Simulation summary

Compound	Space group	Case	Method	Remark	Common logarithm of the equilibrium Cl-to-host atom ratio in solid solution at 100 °C	Common logarithm of the equilibrium Cl-to-host atom ratio in solid solution at 400 °C	Common logarithm of the equilibrium Cl-to-host atom ratio in solid solution at 800 °C
cubic IrAl	Pm-3m, cubic	chlorine interstitial defect, p(Cl2) = 1 bar, compound formation neglected	RPBE on rescaled r2SCAN geometries	not checked against measurements; the real crystal is probably full of vacancies, unlike this ideal one; the small cell strains the interstitial, raising its energy	-112.5	-64.3	-41.9
W	Im-3m	interstitial Cl, under 1 bar each of HCl and H2, if no compound forms	RPBE on rescaled r2SCAN geometries	not checked against measurements	-129.9	-74.2	-48.3